Calculated properties

DFT-r2SCAN gives the magnesium-chlorine pair (MgZr–ClO) in monoclinic zirconium dioxide (space group No. 14) (charge +3, at a 3-fold site of O, C1 symmetry, atom: the defect's Cl, with 2 O, 1 Mg and 3 Zr as neighbours) a largest wavenumber from the one-atom partial Hessian (rest of the lattice frozen) of 468 cm⁻¹, a second-highest vibrational wavenumber from the single-atom partial Hessian (all other atoms frozen) of 420 cm⁻¹ and a single-atom vibrational frequency in the softest direction with all other atoms frozen of 314 cm⁻¹.

PBEsol at r2SCAN's lattice gives the vacancy-oxygen pair (VSi–ON) in sinoite (disilicon dinitride oxide) (charge -3, C1 symmetry, atom: the defect's O, with 2 Si as neighbours) a largest wavenumber from the one-atom partial Hessian (rest of the lattice frozen) of 1037 cm⁻¹.

DFT-r2SCAN predicts that the fluorine-carbon pair (F_i–C_Si) in diamond cubic silicon (space group No. 227) (charge -1, Cs but nearly C2v symmetry, atom: the defect's F, with 2 Si as neighbours) has a largest wavenumber from the one-atom partial Hessian (rest of the lattice frozen) of 332 cm⁻¹, a second-highest vibrational wavenumber from the single-atom partial Hessian (all other atoms frozen) of 254 cm⁻¹ and a single-atom vibrational frequency in the softest direction with all other atoms frozen of 251 cm⁻¹.

DFT-r2SCAN gives the hydrogen-nitrogen pair (H_i–N_O) in ferroelectric orthorhombic hafnia (charge -2, at a 4-fold site of O, C1 symmetry, atom: the defect's N, with 4 Hf, 1 H and 1 O as neighbours) a largest wavenumber from the one-atom partial Hessian (rest of the lattice frozen) of 680 cm⁻¹, a second-highest vibrational wavenumber from the single-atom partial Hessian (all other atoms frozen) of 621 cm⁻¹ and a single-atom vibrational frequency in the softest direction with all other atoms frozen of 564 cm⁻¹.

DFT-r2SCAN predicts that the nitrogen-nitrogen pair (NO–NO) in ordered Hf0.5Zr0.5O2 (space group No. 7) (polar orthorhombic phase, Hf and Zr in alternate (001) planes, charge +4, at a 4-fold site of O, C1 symmetry, atom: the other of the defect's two N, with 1 N, 2 Hf and 1 Zr as neighbours) has a largest wavenumber from the one-atom partial Hessian (rest of the lattice frozen) of 1549 cm⁻¹, a second-highest vibrational wavenumber from the single-atom partial Hessian (all other atoms frozen) of 530 cm⁻¹ and a single-atom vibrational frequency in the softest direction with all other atoms frozen of 249 cm⁻¹.

DFT-r2SCAN predicts that C on O's site next to Mo on In's site in bixbyite In2O3 (space group Ia-3) (charge +1, C1 symmetry, atom: the defect's C, with 1 Mo, 3 In and 2 O as neighbours) has a largest wavenumber from the one-atom partial Hessian (rest of the lattice frozen) of 944 cm⁻¹, a second-highest vibrational wavenumber from the single-atom partial Hessian (all other atoms frozen) of 444 cm⁻¹ and a single-atom vibrational frequency in the softest direction with all other atoms frozen of 402 cm⁻¹.

DFT-r2SCAN predicts that the copper-carbon pair (Cu_i–C_O) in alpha-quartz silicon dioxide (space group No. 154) (charge -1, C1 symmetry, atom: the defect's C, with 3 Si as neighbours) has a largest wavenumber from the one-atom partial Hessian (rest of the lattice frozen) of 1050 cm⁻¹, a second-highest vibrational wavenumber from the single-atom partial Hessian (all other atoms frozen) of 974 cm⁻¹ and a single-atom vibrational frequency in the softest direction with all other atoms frozen of 394 cm⁻¹.

RPBE at r2SCAN's lattice gives a fluorine atom occupying a carbon lattice site (FC) in 4H-silicon carbide (space group No. 186) (4H polytype, charge +1, Cs symmetry, atom: the defect's F, with 2 Si as neighbours) a largest wavenumber from the one-atom partial Hessian (rest of the lattice frozen) of 350 cm⁻¹.

DFT-r2SCAN predicts that interstitial O in α-Al2O3 (space group R-3c) (charge +1, C1 symmetry, atom: the defect's O, with 1 O and 1 Al as neighbours) has a largest wavenumber from the one-atom partial Hessian (rest of the lattice frozen) of 822 cm⁻¹, a second-highest vibrational wavenumber from the single-atom partial Hessian (all other atoms frozen) of 601 cm⁻¹ and a single-atom vibrational frequency in the softest direction with all other atoms frozen of 388 cm⁻¹.

DFT-r2SCAN gives the hydrogen-vacancy pair (H_i–V_N) in wurtzite gallium(III) nitride (space group No. 186) (charge +2, C3v symmetry, atom: the defect's H, with 4 Ga as neighbours) (remark: the H fills the vacancy) a largest wavenumber from the one-atom partial Hessian (rest of the lattice frozen) of 719 cm⁻¹, a second-highest vibrational wavenumber from the single-atom partial Hessian (all other atoms frozen) of 693 cm⁻¹ and a single-atom vibrational frequency in the softest direction with all other atoms frozen of 680 cm⁻¹.

RPBE at r2SCAN's lattice predicts that oxygen at an interstitial site (O_i) in 2H-aluminum nitride (charge -2, C3v symmetry, atom: the defect's O, with 3 Al as neighbours) has a largest wavenumber from the one-atom partial Hessian (rest of the lattice frozen) of 629 cm⁻¹.

DFT-r2SCAN predicts that Be on Ga's site next to interstitial H in zinc-blende GaAs (space group F-43m) (charge 0, C3v symmetry, atom: the defect's Be, with 1 H and 3 As as neighbours) has a largest wavenumber from the one-atom partial Hessian (rest of the lattice frozen) of 525 cm⁻¹, a second-highest vibrational wavenumber from the single-atom partial Hessian (all other atoms frozen) of 524 cm⁻¹ and a single-atom vibrational frequency in the softest direction with all other atoms frozen of 316 cm⁻¹.

DFT-r2SCAN predicts that C on N's site next to C on Si's site in beta-Si3N4 (space group P63/m) (charge -3, C1 symmetry, atom: one of the defect's two C, with 1 C and 2 Si as neighbours) (remark: further local modes may be missing) has a largest wavenumber from the one-atom partial Hessian (rest of the lattice frozen) of 1160 cm⁻¹, a second-highest vibrational wavenumber from the single-atom partial Hessian (all other atoms frozen) of 833 cm⁻¹ and a single-atom vibrational frequency in the softest direction with all other atoms frozen of 478 cm⁻¹.

DFT-r2SCAN predicts that the oxygen-aluminum pair (O_i–Al_Ga) in IGZO (space group No. 10) (Ga and Zn ordered in rows, charge 0, Cs symmetry, atom: the defect's Al, with 5 O as neighbours) has a largest wavenumber from the one-atom partial Hessian (rest of the lattice frozen) of 498 cm⁻¹, a second-highest vibrational wavenumber from the single-atom partial Hessian (all other atoms frozen) of 478 cm⁻¹ and a single-atom vibrational frequency in the softest direction with all other atoms frozen of 459 cm⁻¹.

HSE06 at r2SCAN's lattice predicts that the carbon-beryllium pair (CN–BeB) in c-boron nitride (charge 0, C3v symmetry, atom: the defect's C, with 3 B and 1 Be as neighbours) has a largest wavenumber from the one-atom partial Hessian (rest of the lattice frozen) of 965 cm⁻¹.

DFT-r2SCAN gives the hydrogen-phosphorus pair (H_i–P_Ge) in zinc-blende Si0.5Ge0.5 (space group No. 216) (an ordered alloy, charge 0, C3v symmetry, atom: the defect's P, with 3 Si as neighbours) a largest wavenumber from the one-atom partial Hessian (rest of the lattice frozen) of 324 cm⁻¹, a second-highest vibrational wavenumber from the single-atom partial Hessian (all other atoms frozen) of 324 cm⁻¹ and a single-atom vibrational frequency in the softest direction with all other atoms frozen of 243 cm⁻¹.

DFT-r2SCAN gives the phosphorus-nitrogen pair (PGe–NGe) in diamond-cubic germanium (space group No. 227) (at the measured lattice, charge 0, C3v symmetry, atom: the defect's N, with 3 Ge as neighbours) a largest wavenumber from the one-atom partial Hessian (rest of the lattice frozen) of 556 cm⁻¹, a second-highest vibrational wavenumber from the single-atom partial Hessian (all other atoms frozen) of 555 cm⁻¹ and a single-atom vibrational frequency in the softest direction with all other atoms frozen of 233 cm⁻¹.